A neutral magnesium-on-gold antisite (MgAu) in ZnAuMgBa in R3m (32-atom supercell) was studied in r2SCAN-L, where its average DOS within approximately ±0.4 eV of the Fermi level equals 0.629 states/eV per atom.

Within HSE12s, Zr4NiGa in P4/mcc is found to have an average DOS within approximately ±0.4 eV of the Fermi level of 0.933 states/eV per atom.

Germanium incorporated on the silicon sublattice (GeSi) in Fe3Sc2Si in P63/mmc (1-in-6 replacement) was studied in HSE06, where its average DOS within approximately ±0.4 eV of the Fermi level equals 0.383 states/eV per atom, its spin polarisation in the vicinity of the Fermi level equals -34.96 %, its net spin magnetization integrated over the cell equals 38.39 Bohr magnetons and its highest spin moment of any atom equals 3.024 Bohr magnetons.

Germanium incorporated on the silicon sublattice (GeSi) (site 4 of 7) in Si6C in I-4m2 (doped with 4.17% germanium) was studied in HSE06, where its average DOS within approximately ±0.4 eV of the Fermi level equals 0.021 states/eV per atom.